Computed values

Hf$_2$Se$_6$Sn, neutral Hf$_{\mathrm{Sn}}$ center in a sheet, 36-atom cell by hybrid DFT (HSE06) -> computed max. energy gap near E$_F$ 0.957 eV, computed HOMO-LUMO energy gap ΔE$_{HL}$ 0.957 eV